DFT results

a free-standing (111) film of 3 cation layers cut from monoclinic (P21/c) ZrO2, with 4 × (O replaced by 2 F) on each face per 49 Å² cell; r2SCAN+rVV10 (remark: not checked against measurements); average F–cation bond length for F coordinated by 3 cations in the film interior 2.28 angstrom; mean q_Bader of F (3 cation neighbours, interior of the film) -0.80 e